delta-WN (P6̄m2), Ni_W center, 1-in-18 replacement
functional: rev-vdW-DF2
remark: doubtful: it includes the strain energy of another functional's geometry
substitutional energy: -1.03 eV

stannite-type Cu₂ZnGeTe₄, Ir_Cu center, 1-in-8 replacement
functional: r²SCAN+D3(BJ)-ATM
substitutional energy: 1.67 eV

Sr2Cu3InSn4 (C222), Y substituting for Sr, 1 in 6
functional: MACE-MPA-0 (machine-learned potential)
substitutional energy: 0.40 eV

Sr₂MgPd₄Si₃ (P4̄m2), Pb_Si center (4-fold site), 1-in-12 replacement
functional: r²SCAN+rVV10+SOC
substitutional energy: 0.12 eV

Sr₂Ag₃Zn₄Sn (C222), Ni_Zn center (site 1 of 3), 1-in-12 replacement
functional: r2SCAN
substitutional energy: 0.85 eV

ordered PdIn₀.₇₅Al₀.₂₅ (P4/mmm), Mg_In center (next to 1 Al, 5 In and 8 Pd), 1-in-12 replacement
functional: PET-OMAD-S (machine-learned potential)
substitutional energy: -0.68 eV

Ba₄PdAg₃ (Pmm2), In_Pd center, 1-in-4 replacement
functional: PBEsol
substitutional energy: 0.29 eV

Y₂CoPtC (P4/mmm), Cu_Co center, 1-in-6 replacement
functional: r2SCAN
substitutional energy: 0.55 eV

HfNi₂Si₂ (I4/mmm), Mn_Ni center, 1-in-10 replacement
functional: PBEsol
substitutional energy: 0.75 eV

Ru₂NiCuAl₄ (Cm), Pt_Ni center, 1-in-4 replacement
functional: r2SCAN
substitutional energy: -0.85 eV

CdHg₅S₂Te₄ (P3m1), Sb_Te center (site 3 of 4), 1-in-12 replacement
functional: r2SCAN
substitutional energy: 1.03 eV

Sc₁₀Sb₃Te₃ (P6̄2m), Bi_Sc center (next to 3 Sb, 2 Sc and 3 Te), 1-in-20 replacement
functional: PET-OMAD-S (machine-learned potential)
substitutional energy: 1.95 eV